crystal & space group & functional & bulk modulus [GPa] \\
\hline
KCdSbI5Br & P1 & r2SCAN & 12 \\
FeIrSi8 & Cmmm & r2SCAN & 150 \\
Li4OCl2 & I4/mmm & SevenNet-0 (machine-learned potential) & 40 \\
Zr2GaSb3 & P-4m2 & PET-MAD-S 1.6 (machine-learned potential) & 84 \\